Computed values

According to r2SCAN on HSE06 geometries, As on N's site next to Mn on Ga's site in wurtzite GaN [P63mc] (charge -1, spin 5/2, about C3v symmetry, nucleus: Ga with 4 N at 1.90 to 1.99 Å, 2.84 Å from the atom with the most spin, mean of 3 alike) has a ⁶⁹Ga nuclear quadrupole coupling eQV_zz/h of 8.97 MHz and a Voronoi spin population of the atom of 0.008 electrons.